Simulation summary

NaNbO2 (R3m)
functional: r²SCAN
crystallographic density D$_x$: 5.59 g cm⁻³
signed distance to the hull of all other phases (positive above): 27 meV atom⁻¹
E$_{coh}$: 5.74 eV per atom